Computed values

* CaO2 [Cmcm], on the lattice of SrO2: DD-r2SCANH calculated band gap 6.42 eV
* cubic CaRbCl3: DFT (PBEsol) (remark: without LO-TO splitting) highest zone-center phonon 279 cm⁻¹
* Al2Ti6O [P-3m1], on the lattice of Ti6In2O: r2SCAN meta-GGA calculated band gap 0.00 eV
* Cd2SSe [P63mc]: r2SCAN meta-GGA formation energy -0.79 eV per atom
* HfGeO4 [I41/a], -1.2% biaxial strain in the (001) plane: DFT (PBEsol) lowest optical phonon at the zone centre (negative if imaginary) 140.0 cm⁻¹, mean electronic relative permittivity 4.722, long-wavelength refractive index (mean over directions) 2.173, birefringence (extraordinary less ordinary index) -0.053
* BiNa2CsBr6 [R3], -1.2% biaxial strain in the (0001) plane: r2SCAN meta-GGA lattice constant a 7.574 Å, lattice constant c 21.15 Å, density 4.112 g/cm³, mean distance to the nearest neighbour 2.957 Å, shortest distance from Na to its first shell of neighbours 2.931 Å, longest distance from Na to its first shell of neighbours 3.063 Å
* Al3P2As [Imm2], +0.8% biaxial strain in the (001) plane: r2SCAN meta-GGA energy relative to the unstrained cell 1.109 meV/atom, mean in-plane stress, positive in tension 1.041 GPa
* Mg5CaSe6 [C2/m], -0.5% biaxial strain in the (100) plane: PBE0 calculated band gap 3.73 eV
* SnCuAu2 [R3m]: SevenNet-0 (machine-learned potential) (remark: without LO-TO splitting) highest zone-center phonon 171 cm⁻¹
* SnC2O4 [C2/c]: rVV10 formation energy -1.32 eV per atom
* OsFrF6 [R-3m]: HSE06 hybrid DFT (remark: without LO-TO splitting) highest zone-center phonon 693 cm⁻¹
* Zn3Cd4S5Te2 [R3m], -1% biaxial strain in the (0001) plane: HISS volume 24.8 Å³ per atom
* ordered CaHf0.5Zr0.5P2 [P2/m]: r2SCAN meta-GGA lowest optical phonon at the zone centre (negative if imaginary) 88.60 cm⁻¹
* Mo3Si2 [P4/mbm]: r2SCAN meta-GGA formation energy -0.26 eV per atom
* AlIn5Sb4As2 [P3m1]: PET-MAD-S 1.6 (machine-learned potential) volume 31.7 Å³ per atom
* Ta2V [I4/mmm], on the lattice of Ta2Nb: DFT (PBEsol) mean distance to the nearest neighbour 2.800 Å, mean distance from the V site to its 8 nearest neighbours 2.800 Å